Computed values

Crystal	Space group	Theory	Elastic constant C13 [GPa]	Elastic constant C33 [GPa]	Elastic constant C44 [GPa]
Ga2AlP2As	I-4m2	PBEsol	58.50	122.5	60.21
Al3P2As	P3m1	PBE+D3	39.06	159.4	40.47